Simulation summary

Crystal	Space group	Case	Functional	Remark	Formation enthalpy [eV]
orthorhombic Ba5P4	Cmce	neutral barium vacancy (V_{Ba}), under Ba-rich growth conditions, 4a site at x = 0, y = 0, z = 0	r2SCAN+rVV10	-	3.02
monoclinic YAM	-	neutral aluminum vacancy (V_{Al}), Wyckoff position 4e at (0.22, 0.18, 0.63), Al-rich limit	DFT (r2SCAN)	-	11.14
CsCl-type rhodium aluminide	-	neutral rhodium vacancy (V_{Rh}), at the Rh-rich extreme	DFT (r2SCAN)	-	2.02
tetragonal Mg2Ir5GaB2	P4/mbm	neutral magnesium vacancy (V_{Mg}), at the Mg-rich extreme	DFT (r2SCAN)	-	3.24
double perovskite Ba2MgUO6	-	neutral uranium vacancy (V_{U}), at the U-rich extreme	DFT (r2SCAN)	-	18.97
paramontroseite VO2	Pnma	neutral O vacancy, site 4c at 0.47 0.25 0.71, O-rich	r2SCAN+U	Another defect let the crystal relax to a form that is 4 meV per atom lower, so the crystal may be unstable, though in a metal so small a gain may come from the sampling of k-points	2.43
tetragonal V2WO6	P4_2/mnm	neutral vanadium vacancy (Vac_{V}), at the V-rich extreme	r2SCAN+U	-	4.77
SrCu2O3	Cmmm	neutral Cu vacancy, Cu-rich	DFT (r2SCAN)	-	2.01